Simulation summary

α-quartz SiO2 (space group P3221, No. 154), pair made of a C atom occupying an O lattice site and an interstitial K atom, charge state +1, total spin 1, approximate point group C1
functional: r2SCAN on HSE06 geometries
remark: such values missed their lab check; not corrected for spin contamination
axial ZFS DSS from the spin-spin interaction alone: 25066 MHz
magnitude of the transverse zero-field splitting from dipolar spin-spin coupling alone: 226 MHz

zinc-blende GaP (space group F-43m), Te on P's site next to a vacancy of Ga, charge +1, spin 3/2, about C3v symmetry
functional: HSE06 hybrid DFT
remark: such values missed their lab check; the ground state is unsure; not corrected for spin contamination
axial ZFS DSS from the spin-spin interaction alone: 423 MHz
magnitude of the transverse zero-field splitting from dipolar spin-spin coupling alone: 0.00 MHz

4H-SiC (space group P63mc), Mg on Si's site next to P on C's site, 4H polytype, charge +1, spin 1, on the quasi-cubic site of C and the quasi-cubic site of Si, about Cs symmetry
functional: DD-PBE0 on HSE06 geometries
remark: such values missed their lab check; not corrected for spin contamination; D's sign means little
axial ZFS DSS from the spin-spin interaction alone: -1899 MHz
magnitude of the transverse zero-field splitting from dipolar spin-spin coupling alone: 562 MHz

diamond (C), pair made of substitutional Be and substitutional Be, defect charge 0, total spin 1, approximate point group C3v
functional: DD-PBE0 on HSE06 geometries
remark: such values missed their lab check; not corrected for spin contamination
axial ZFS DSS from the spin-spin interaction alone: 1639 MHz
magnitude of the transverse zero-field splitting from dipolar spin-spin coupling alone: 0.00 MHz